Computed values

crystal  symmetry  system  theory  remark  result
cuprous selenide (Cu$_2$Se)  #12  -  rVV10  without LO-TO splitting  highest optical phonon frequency at Γ 218 cm-1
Ca4TeSeF4  Cmmm  -  DFT (LDA)  -  hole conductivity effective mass (directional harmonic mean) 0.579 m_e; ΔE$_{mix}$ vs. I4/mmm Ca$_2$TeF$_2$ and I4/mmm Ca$_2$SeF$_2$ 9.053 meV atom⁻¹
Cd$_2$BiSbO$_6$  #148  in the Zn$_2$BiSbO$_6$ lattice  r2SCAN+D3(BJ)  -  low-frequency dielectric constant 24
Ag$_2$HfP$_2$  #164  -  DFT-PBEsol  -  N(E) within ~0.2 eV of E$_F$ 0.110 states/eV per atom; polycrystalline shear modulus in the Voigt-Reuss-Hill approximation 52.08 GPa; aggregate Young's modulus Y (VRH) 136.7 GPa; elastic modulus C$_{11}$ 193.9 GPa; elastic modulus C$_{12}$ 94.06 GPa; elastic modulus C$_{13}$ 91.64 GPa
thenardite-type cadmium orthosilicate  -  -  r2SCAN+D3(BJ)-ATM  -  volume 12 A^3/atom
Sn$_5$SSe$_4$  #12  -  DFT-PBEsol  -  ΔE$_f$ -0.5 eV/atom
FrBaF$_3$  #161  -  PBE0+SOC  without LO-TO splitting  highest optical phonon frequency at Γ 373 cm-1
Ti$_3$HfC$_2$N$_2$  #65  -  optB88-vdW  -  N(E) within ~0.2 eV of E$_F$ 0.333 states/eV per atom
Ti2VCu  P42/mmc  on the lattice of Ti2VAu  DFT (r2SCAN)  -  N(E) within ~0.2 eV of E$_F$ 0.946 states/eV per atom
SrBaO4  C2  on the lattice of SrCaO4  hybrid DFT (HSE06)  -  calculated min. direct gap 4.304 eV
InAlGe$_2$  #123  -  DFT-PBEsol  without LO-TO splitting  highest optical phonon frequency at Γ 202 cm-1
L21-Ni$_2$TiAl  -  -  PET-OMat-S (machine-learned potential)  -  volume 13 A^3/atom